compound & space group & functional & result \\
\hline
Mg4 Pd1 Rh1 & P4/mmm & GGA-PBEsol & single-crystal elastic constant C33 63.47 GPa; single-crystal elastic constant C44 61.98 GPa; polycrystalline Poisson's ratio ν (Hill average) 0.262; polycrystalline longitudinal sound velocity 4.871 km s⁻¹; transverse elastic wave velocity in the polycrystal 2.767 km s⁻¹; Debye temperature Θ_D from the average sound velocity 354.7 K \\
Ag1 Sc2 Si2 & P4/mbm & GGA-PBEsol & single-crystal elastic constant C33 166.9 GPa; single-crystal elastic constant C44 92.61 GPa; polycrystalline Poisson's ratio ν (Hill average) 0.237; polycrystalline longitudinal sound velocity 6.427 km s⁻¹; transverse elastic wave velocity in the polycrystal 3.772 km s⁻¹; Debye temperature Θ_D from the average sound velocity 481.5 K \\
Mo3 N4 W1 & P-3m1 & GGA-PBEsol & single-crystal elastic constant C33 819.7 GPa; single-crystal elastic constant C44 233.3 GPa; polycrystalline Poisson's ratio ν (Hill average) 0.253; polycrystalline longitudinal sound velocity 7.924 km s⁻¹; transverse elastic wave velocity in the polycrystal 4.559 km s⁻¹; Debye temperature Θ_D from the average sound velocity 703.1 K \\
Co1 Ni1 Se6 Y2 & R-3 & GGA-PBEsol & single-crystal elastic constant C33 100.4 GPa; single-crystal elastic constant C44 23.60 GPa; Γ-point frequency of the computational cell's topmost phonon branch 223.2 cm-1; polycrystalline Poisson's ratio ν (Hill average) 0.355; polycrystalline longitudinal sound velocity 4.504 km s⁻¹; transverse elastic wave velocity in the polycrystal 2.135 km s⁻¹ \\
Ir3CuAl4 & P4/mmm & GGA-PBEsol & single-crystal elastic constant C33 282.5 GPa; single-crystal elastic constant C44 128.8 GPa; polycrystalline Poisson's ratio ν (Hill average) 0.280; polycrystalline longitudinal sound velocity 5.508 km s⁻¹; transverse elastic wave velocity in the polycrystal 3.044 km s⁻¹; Debye temperature Θ_D from the average sound velocity 426.8 K \\
WCu4 & I4/mmm & GGA-PBEsol & single-crystal elastic constant C33 235.4 GPa; single-crystal elastic constant C44 114.7 GPa; Drude ħω_p (rms average over x, y and z) 6.351 eV; intraband plasma energy for polarisation parallel to the basal plane 7.151 eV; c-axis unscreened plasma energy 4.329 eV; mean ρ_0 × λ over crystal directions 9.354 10⁻¹⁶ Ω m² \\
C3 Hf1 V2 & P-3m1 & GGA-PBEsol & single-crystal elastic constant C33 555.9 GPa; single-crystal elastic constant C44 235.4 GPa; Drude ħω_p (rms average over x, y and z) 3.834 eV; intraband plasma energy for polarisation parallel to the basal plane 3.915 eV; c-axis unscreened plasma energy 3.668 eV; mean ρ_0 × λ over crystal directions 14.54 10⁻¹⁶ Ω m² \\
N2 Sn1 Y2 & I4/mmm & GGA-PBEsol & single-crystal elastic constant C33 137.8 GPa; single-crystal elastic constant C44 24.58 GPa; Drude ħω_p (rms average over x, y and z) 4.248 eV; intraband plasma energy for polarisation parallel to the basal plane 5.063 eV; ρ_0λ within the basal plane 16.89 10⁻¹⁶ Ω m²; ρ_0λ along c 155.5 10⁻¹⁶ Ω m² \\
Al1 Cu1 La1 & P-62m & GGA-PBEsol & single-crystal elastic constant C33 121.5 GPa; single-crystal elastic constant C44 51.72 GPa; polycrystalline Poisson's ratio ν (Hill average) 0.304; polycrystalline longitudinal sound velocity 4.348 km s⁻¹; transverse elastic wave velocity in the polycrystal 2.308 km s⁻¹; Debye temperature Θ_D from the average sound velocity 280.8 K \\
Co6 Ta1 Ti1 & P4/mmm & GGA-PBEsol & single-crystal elastic constant C33 372.7 GPa; single-crystal elastic constant C44 184.7 GPa; polycrystalline Poisson's ratio ν (Hill average) 0.272; polycrystalline longitudinal sound velocity 6.419 km s⁻¹; transverse elastic wave velocity in the polycrystal 3.595 km s⁻¹; Debye temperature Θ_D from the average sound velocity 531.4 K \\
K2 Li2 Se1 Te1 & P4mm & GGA-PBEsol & single-crystal elastic constant C33 36.42 GPa; single-crystal elastic constant C44 12.20 GPa; polycrystalline Poisson's ratio ν (Hill average) 0.248; polycrystalline longitudinal sound velocity 3.703 km s⁻¹; transverse elastic wave velocity in the polycrystal 2.142 km s⁻¹; Debye temperature Θ_D from the average sound velocity 237.7 K \\
Al1 C4 Ru1 Ti6 & P-6m2 & GGA-PBEsol & single-crystal elastic constant C33 362.6 GPa; single-crystal elastic constant C44 76.25 GPa; polycrystalline Poisson's ratio ν (Hill average) 0.259; polycrystalline longitudinal sound velocity 8.025 km s⁻¹; transverse elastic wave velocity in the polycrystal 4.576 km s⁻¹; Debye temperature Θ_D from the average sound velocity 661.9 K \\